Q: What does DFT-r2SCAN give for Pd5Sn7 (I4mm) (-4.5% uniaxial strain along [100])?
A: The volume is 20.9 Å³/atom.

Q: What does DFT-r2SCAN give for Br6CsW (R-3m) (biaxially strained by +1.5% in the (0001) plane)?
A: The volume is 35.8 Å³/atom.

Task: estimate the DFT-r2SCAN result for As2AuSb (I-42d).
Answer: volume 27.1 Å³/atom

Task: estimate the DFT-r2SCAN result for SSn3 (R-3c).
Answer: volume 26.1 Å³/atom